Simulation summary

r2SCAN+rVV10 run on Au2Ir2Te5 (gold iridium telluride) (P-3m1), no spin finished: calculated density = 11.21 g/cm³, cohesive energy of the solid = 4.02 eV atom⁻¹, DOS at E_F = 0.486 per eV per atom
HSE run on LaFeO3 perovskite (Pnma) finished: computed smallest direct band-gap energy E_g,dir = 3.66 eV